Simulation summary

Q: What does LAK on r2SCAN geometries give for a Ga atom (bonded to 4 O; 2.99 Å from the defect) at an O vacancy holding one H (charge -1; as H on metal; the missing O was bonded to 1 In and 2 Zn; nearest metals Zn at 1.9 Å, In at 2.2 Å, Zn at 2.4 Å, Ga at 3.0 Å and Zn at 3.5 Å) in InGaZnO4 in the amorphous state (remark: such values missed their lab check; a learned potential made the glass; metals trap two of the electrons, and in HSE06 such forms are almost never as stable as charge +1)?
A: The ⁷¹Ga QCC (C_Q) is 15.6 MHz.